DFT results

## LaSb3O9 (Cmcm), holes
r2SCAN with spin–orbit coupling results
Seebeck coefficient at 300 K (doping 1e+18 per cm³): 636 μV/K
Seebeck coefficient at 300 K (doping 1e+19 per cm³): 438 μV/K
Seebeck coefficient at 300 K (doping 1e+20 per cm³): 243 μV/K
Seebeck coefficient at 300 K (doping 1e+21 per cm³): 67 μV/K